Computed values

Within HSE06 on r2SCAN geometries, an O atom (bonded to 2 In and 2 Ga; 3.95 Å from the defect) at an O vacancy (charge +2; the missing O was bonded to 2 In and 2 Ga; nearest metals Ga at 2.3 Å, In at 2.4 Å, Ga at 2.4 Å, In at 2.4 Å and Ga at 3.3 Å) in amorphous In-Ga oxide (In:Ga = 1:2) (remark: such values missed their lab check; a learned potential made the glass) is found to have a NQCC C_Q for ¹⁷O of -3.42 MHz.

Within harmonic transition-state theory on rev-vdW-DF2, the I-loss step SiI$_{3}$N(C(CH$_{3}$)(NCH$_{3}$))(CH$_{3}$)* → SiI$_{2}$N(C(CH$_{3}$)(NCH$_{3}$))(CH$_{3}$)* + I* on the mixed Ni/Si-terminated NiSi(010) slab (axes b < a < c) (remark: this method missed its lab check on barriers) is found to have a log₁₀(k_−1/s⁻¹), reverse step, per site with θ = 1 for each reacting adsorbate, T = 300 °C of -3.1 and a log10 of the reaction probability per gas-surface collision at 300 °C of 0.0.

the gas-phase reaction GeH$_{2}$(OCH$_{3}$)$_{2}$ + CH$_{3}$OH → GeH(OCH$_{3}$)$_{3}$ + H$_{2}$ was studied in transition-state theory with Eckart tunneling on ωB97M-V//ωB97X-D3(BJ) (remark: this method missed its lab check on rates), where its log10(k$_{∞}$/k$_{coll}$) at 100 °C equals -24.3, its log10(k$_{∞}$/k$_{coll}$) at 200 °C equals -20.4, its log10(k$_{∞}$/k$_{coll}$) at 300 °C equals -17.8 and its log10(k$_{∞}$/k$_{coll}$) at 400 °C equals -15.9.

the reaction Si2Cl6* → SiCl2SiCl3* + Cl* on Si-terminated Mo3Si(110) precovered with 14.8 F per nm² (1.35 nm² cell) was studied in r2SCAN+rVV10//rev-vdW-DF2 (remark: the same calculation in rev-vdW-DF2 missed its lab check on clean surfaces' barriers; the surface itself rearranges; the layer rearranges into a lower form than its reference; the layer has a lower arrangement that the search missed; counts from the reactant's rearranged layer; the top may be too high, as its layer is in a higher form than the reactant's; may include a further rebuilding of the surface; a lower path may have been missed), where its energy barrier for the surface reaction from the adsorbed initial state equals 2.32 eV.

Within RPBE on r2SCAN geometries, lithium diffusing interstitially in Ta (space group P4$_{2}$/mnm) (remark: not checked against measurements; activation energies built on it missed their lab check) is found to have a migration barrier E$_{m}$ (∥ [001]) of 0.71 eV and a 3D migration barrier of 0.76 eV.

Within RPBE, Mg replacing Cu at the Σ5 [001](210) symmetrical tilt boundary of fcc Cu (30-site bicrystal, 3.6 Å wide at its narrowest, GBs every 12 Å, one Mg atom per 0.14 nm² of GB, strained along the GB normal at 0 K with lateral lattice constants fixed, ε = 0 at the pristine bicrystal length, positive = tensile) is found to have a normal stress under 0% tensile strain of -4.9 GPa, a normal stress under 3% tensile strain of -0.4 GPa, a normal stress under 6% tensile strain of 3.3 GPa, a normal stress under 9% tensile strain of 6.5 GPa, a normal stress under 12% tensile strain of 9.0 GPa and a normal stress under 15% tensile strain of 10.4 GPa.

Within LC-ωPBE-D3(BJ)/SMD//B3LYP-D4, Hf–O rupture in Hf(OH)$_{3}$–OTi(OH)$_{3}$ by O–O-retaining H$_{2}$O$_{2}$ in aqueous medium (cluster model, doped or mixed HfO$_{2}$) (pathway with the entering group first bound to the metal, at 1 M etchant with 3 more explicit waters) (remark: this method missed its lab check; the metal has fewer neighbors than in many solids, so may react far more easily than its film; the metal may hold too few waters; ωB97M-V's barriers on metals are below measured ones; forms with a further bridge, which can be much lower, were left out) is found to have an activation free energy at 25 °C (largest rise from the reactants or any earlier minimum) of 58.5 kJ mol⁻¹ and a log₁₀(k$_{TST}$/s⁻¹) per bond (25 °C, [etchant] = 1 M) of 2.5.

Within optB88-vdW//rev-vdW-DF2, Rh(acac)3 adsorbed on Rh(211) precovered with 1.1 acac per nm² (1.78 nm² cell, acac: acetylacetonate) (remark: the same calculation in rev-vdW-DF2 missed its lab check on clean surfaces) is found to have a ΔE$_{ads}$ (negative for stable adsorption) of -2.95 eV and a change in adsorbate binding energy from the clean surface (positive = weakened, negative = strengthened) of 0.03 eV.